Calculated properties

Q: What does r²SCAN give for Cs₂AgGaF₆ (Fm3̄m)?
A: The formation energy is -2.70 eV/atom.

Task: estimate the r2SCAN+U result for Cs₂RbCrO₄ (P2₁) (remark: the magnetic order is undecided).
Answer: maximum on-site magnetic moment 0.78 Bohr magnetons, saturation magnetic polarisation Js 0.07 T and energetic preference for ferromagnetism over the lowest-lying alternative ordering 0.0 meV per magnetic atom